First-principles data

PBE run on Zr5CN4 (I4/mmm), (110) surface, 6.9 Å film finished: calculated bandgap energy = 0.0 eV